r²SCAN run on Fe1 Zn1 Zr6 (space group I4/mmm, no. 139) finished: K0 = 101 GPa
r²SCAN run on Ag2 Mg8 Ru1 (space group Immm, no. 71) finished: intraband plasma frequency = 4.42 eV, r.m.s. Fermi speed = 6.65 ×10⁵ m/s, ρλ = 17.4 ×10⁻¹⁶ Ω m², smallest intraband plasma frequency = 2.99 eV, maximum Drude plasma frequency = 5.18 eV, ρλ along the most favorable axis = 12.6 ×10⁻¹⁶ Ω m²